transition-state theory on HSE06-D3(BJ)//r²SCAN+rVV10 predicts that the reaction [C2H5O]* + MoF6 → F* + [C2H5O]MoF5 at a full inhibitor layer of ethanol (bound by EtOH + OH* → C2H5O* + H2O; 3.4 per nm²) on amorphous SiO₂ surface bearing 4.1 OH groups per nm² (A = 1.45 nm², P = 10 Pa) (remark: not checked against measurements; one patch of a glass that a learned potential made; the slab has a lower form; with estimated vibrations) has a log10 of the net rate per site in s⁻¹, ignoring competing reactions (250 °C) of -7.1, a log10 of the net rate per site in s⁻¹, ignoring competing reactions (400 °C) of -5.5 and a log10 of the net rate per site in s⁻¹, ignoring competing reactions (550 °C) of -4.5. transition-state theory on HSE06-D3(BJ)//r²SCAN+rVV10 gives the reaction [C5HF6O2]* + Hf(NMe2)4 → NMe2* + [C5HF6O2]Hf(NMe2)3* (Hf(NMe2)4 = tetrakis(dimethylamido)hafnium) at a full inhibitor layer of hexafluoroacetylacetone (enol) (bound by Hhfac + OH* → C5HO2F6* + H2O; 2.5 per nm²) on amorphous HfO2 with 6.7 OH per nm² (1.19 nm² cell, gas at 10 Pa) (remark: not checked against measurements; from a constrained structure, not a true saddle; one patch of a glass that a learned potential made; the final products' energy is unknown; with estimated vibrations) a log10 of the net rate per site in s⁻¹, ignoring competing reactions (150 °C) of -47.8, a log10 of the net rate per site in s⁻¹, ignoring competing reactions (250 °C) of -40.0 and a log10 of the net rate per site in s⁻¹, ignoring competing reactions (350 °C) of -34.6. transition-state theory on ωB97M-V//r²SCAN+rVV10 gives the reaction [C2H3O2]* + Hf(OiPr)4 → OiPr* + [C2H3O2]Hf(OiPr)3 (Hf(OiPr)4 = tetraisopropoxohafnium) at a full inhibitor layer of acetic acid (bound by AcOH + NH2* → C2H3O2* + NH3; 4.3 per nm²), less one molecule per cell, on amorphous Si₃N₄ with 4.3×10¹⁴ cm⁻² NH₂ and 4.3×10¹⁴ cm⁻² NH (A = 1.16 nm², P = 10 Pa) (remark: not checked against measurements; crowded by its periodic images; from a constrained structure, not a true saddle; its edge-sharing tetrahedra may be unusually reactive; one patch of a glass that a learned potential made; the slab has a lower form; with estimated vibrations) a log10 of the net rate per site in s⁻¹, ignoring competing reactions (150 °C) of -11.9, a log10 of the net rate per site in s⁻¹, ignoring competing reactions (250 °C) of -10.8 and a log10 of the net rate per site in s⁻¹, ignoring competing reactions (350 °C) of -10.1. transition-state theory on r²SCAN+rVV10 gives the reaction HfCp2Cl2 → Hf(C5H5)2Cl* + Cl* (HfCp2Cl2 = dichlorobis(cyclopentadienyl)hafnium) at a full inhibitor layer of bis(dimethylamino)dimethylsilane (bound by SiMe2(NMe2)2 → SiC6H17N2* + ½ H2; 1.9 per nm²) on bare Ru(0001) (1.57 nm² cell, gas at 10 Pa) (remark: not checked against measurements; a product has no bond to the surface, and might desorb; an unconfirmed saddle; its electronic state is in doubt; the inhibitors move aside, over an unknown barrier; the product can fall back, so it assumes a further step that takes 1 s; with estimated vibrations) a log10 of the net rate per site in s⁻¹, ignoring competing reactions (150 °C) of -16.9, a log10 of the net rate per site in s⁻¹, ignoring competing reactions (250 °C) of -16.4 and a log10 of the net rate per site in s⁻¹, ignoring competing reactions (350 °C) of -16.1. transition-state theory on r²SCAN+rVV10 gives the reaction [CH3O3S]* + HfCp(NMe2)3 → NMe2* + [CH3O3S]Hf(C5H5)(NMe2)2* (HfCp(NMe2)3 = (cyclopentadienyl)tris(dimethylamido)hafnium) at a full inhibitor layer of methanesulfonic acid (bound by MeSO3H → CH3SO3* + ½ H2; 6.1 per nm²) on W(110) (clean surface) (A = 1.48 nm², P = 10 Pa) (remark: not checked against measurements; from a constrained structure, not a true saddle; the final products' energy is unknown; with estimated vibrations) a log10 of the net rate per site in s⁻¹, ignoring competing reactions (150 °C) of -109.3, a log10 of the net rate per site in s⁻¹, ignoring competing reactions (250 °C) of -89.8 and a log10 of the net rate per site in s⁻¹, ignoring competing reactions (350 °C) of -76.5. transition-state theory on ωB97M-V//r²SCAN+rVV10 gives the reaction O-H* + SiH3Cl → O-SiH2Cl* + H2 on amorphous Al₂O₃ surface bearing 7.2 OH groups per nm² (A = 1.11 nm², P = 10 Pa) (remark: r2SCAN+rVV10 missed its lab check on sticking probabilities; a higher saddle may lie on the way; includes a surface proton's move; one patch of a glass that a learned potential made; other bonds change too; the slab has a lower form; with estimated vibrations) a log10 of the net rate per site in s⁻¹, ignoring competing reactions (150 °C) of -3.2, a log10 of the net rate per site in s⁻¹, ignoring competing reactions (250 °C) of -2.7, a log10 of the net rate per site in s⁻¹, ignoring competing reactions (350 °C) of -2.3 and a log10 of the net rate per site in s⁻¹, ignoring competing reactions (450 °C) of -2.0.